Computed values

crystal, case, theory, remark, result
HfO2/SiO2/strained-Si0.75Ge0.25(001) stack (Si in-plane lattice parameter), "Si atom (bonded to 1 H at 1.47 Å, 2 Si at 2.31 to 2.33 Å and 1 Ge at 2.39 Å; bonded to the added H; 1.5 Å into the Si0.75Ge0.25 from the Si0.75Ge0.25/SiO2 interface at the channel's upper face) at a Si vacancy with added 4 H (charge 0; 3.0 Å into the Si0.75Ge0.25 from the Si0.75Ge0.25/SiO2 interface at the channel's upper face) in a stack", HSE06 ΔSCF, atoms' shifts narrowly missed their lab check; one small model of the interface; the alloy is an ordered stand-in; the frozen core made Si's shifts 12% too large in test molecules, Si 2p binding energy shift referenced to the average in the interior of defect-free Si0.75Ge0.25 -0.12 eV
amorphous ZrO2 on amorphous SiO2, Si atom (bonded to 3 O at 1.61 to 1.65 Å and 1 Si at 2.58 Å; 1.4 Å from the defect's centre; 3.4 Å into the amorphous SiO2 from the interface) at an O vacancy (charge 0; 3.1 Å into the amorphous SiO2 from the interface) in a stack, HSE06 ΔSCF, atoms' shifts narrowly missed their lab check; one small model of the interface; the frozen core made Si's shifts 12% too large in test molecules, Si 2p binding energy shift with respect to the same atom without the defect -0.59 eV
SiO2 on Si3N4, Si atom (bonded to 4 N at 1.66 to 1.74 Å; 3.1 Å from the defect's centre; 6.8 Å into the amorphous Si3N4 from the other interface) at an N vacancy (charge -3; 4.6 Å into the amorphous Si3N4 from the interface) in a stack, PBEsol ΔSCF on HSE06 geometries, atoms' shifts narrowly missed their lab check; one small model of the interface; atoms move off their sites; the frozen core made Si's shifts 12% too large in test molecules, "Si 2p binding energy shift with respect to the same atom without the defect -2.83 eV; Si 2p binding-energy shift excluding final-state screening, vs. the same atom with no defect -2.82 eV; final-state contribution to the Si 2p core-level shift relative to the same atom without the defect -0.01 eV"
HfO2-on-silicon system with (001) substrate orientation, Si atom (bonded to 4 Si at 2.41 to 2.54 Å; 0.8 Å from the defect's centre; 4.0 Å into the Si from the interface) at a Si vacancy (charge -1; spin moment 1 μB; 4.6 Å into the Si from the interface) in a stack, r²SCAN ΔSCF on HSE06 geometries, atoms' shifts narrowly missed their lab check; one small model of the interface; the mean of any spin-split line; atoms move off their sites; the frozen core made Si's shifts 12% too large in test molecules, Si 2p binding energy minus its mean over interior atoms of the silicon without the defect 0.22 eV
nitrided SiO2 on 4H-SiC(11-20), Si atom (bonded to 1 H at 1.83 Å and 4 C at 1.89 to 1.94 Å; bonded to the added H; 3.8 Å into the 4H-SiC from the interface) at interstitial H (charge -1; 3.7 Å into the 4H-SiC from the interface) in a stack, PBEsol ΔSCF on HSE06 geometries, atoms' shifts narrowly missed their lab check; one small model of the interface; the frozen core made Si's shifts 12% too large in test molecules, "Si 2p core-level shift (CLS) referenced to the average binding energy inside the 4H-SiC with the defect absent -0.52 eV; Si 2p ΔBE (initial-state part, ref. mean BE inside 4H-SiC without the defect) -0.50 eV; final-state shift ΔE_final(Si 2p) vs. the mean line inside defect-free 4H-SiC -0.02 eV"
Si3N4 on polar Al0.25Ga0.75N surfaces, Si atom (bonded to 3 N at 1.70 to 1.77 Å and 1 Se at 2.30 Å; bonded to the added Se; 2.1 Å into the amorphous Si3N4 from the interface at the metal face (0001) of Al0.25Ga0.75N) at an N dangling bond (backed by two Si and one Al) with Se in place of the N (charge +2; 1.4 Å into the amorphous Si3N4 from the interface at the metal face (0001) of Al0.25Ga0.75N) in a stack, PBEsol ΔSCF on HSE06 geometries, atoms' shifts narrowly missed their lab check; one small model of the interface; includes a wider rearrangement of the stack; its carriers may lie in a trap of the stack's own; a bond of the stack has broken; the frozen core made Si's shifts 12% too large in test molecules, "Si 2p BE shift (reference: mean peak position inside the amorphous Si3N4, defect absent) 0.42 eV; initial-state part of ΔE_B(Si 2p) w.r.t. the mean E_B of interior sites in amorphous Si3N4 with the defect absent 0.70 eV; core-hole relaxation contribution to the Si 2p chemical shift vs. the defect-free a-Si3N4 interior average -0.28 eV"
SiO2/Si(001) stack stretched biaxially by 1.5%, Si atom (bonded to 4 O at 1.62 to 1.64 Å; 5.4 Å from the defect's centre; 4.0 Å into the amorphous SiO2 from the other interface) at interstitial H (charge +1; 4.7 Å into the amorphous SiO2 from the interface) in a stack, PBEsol ΔSCF on HSE06 geometries, atoms' shifts narrowly missed their lab check; one small model of the interface; the frozen core made Si's shifts 12% too large in test molecules; includes this model's interface dipole, "Si 2p binding energy minus its mean over interior atoms of the silicon without the defect 4.68 eV; Si 2p binding energy shift due to initial-state effects, relative to the line averaged over the silicon interior before the defect is introduced 2.38 eV; total minus initial-state Si 2p binding energy shift, both relative to the interior average of the defect-free Si 2.30 eV"
SiO2 on Si0.5Ge0.5(001) biaxially strained to the Si lattice constant, "Si atom (bonded to 1 H at 1.57 Å, 2 Si at 2.33 to 2.34 Å and 1 Ge at 2.36 Å; bonded to the added H; 8.8 Å into the Si0.5Ge0.5 from the other interface) at interstitial H (charge +1; 8.3 Å into the Si0.5Ge0.5 from the interface) in a stack", HSE06 ΔSCF, atoms' shifts narrowly missed their lab check; one small model of the interface; the alloy is an ordered stand-in; the frozen core made Si's shifts 12% too large in test molecules, Si 2p binding energy shift with respect to the same atom without the defect 0.87 eV